Simulation summary

[r2SCAN] PdNi3Se6 [No. 146], neutral Vac_Se center (site 2 of 2), calculated in a cell of 30 atoms: density of states within about 0.4 eV of the Fermi energy = 0.587 states/eV per atom
[r2SCAN+rVV10] KAuCdS2 [P2/c], (010) surface, 10.7 Å film: CBM depth below vacuum = 2.68 eV
[SG4] Ca2SnO4 (dicalcium stannate) [No. 55], (100) surface, film thickness 14.3 Å: CBM depth below vacuum = 3.50 eV
[LDA] NaH [Fm-3m], (001) surface, 7.2 Å film: CBM depth below vacuum = 1.19 eV